First-principles data

| crystal | symmetry | case | method | remark | ideal strength in tension (first peak of the true stress vs. strain curve) [GPa] | σ$_{ideal}$/E |
|---|---|---|---|---|---|---|
| cubic Ni (nickel) | Fm$\bar{3}$m | tensile loading in the [110] direction, uniaxial stress state | PBEsol | this method missed its lab check | 11.5 | 0.039 |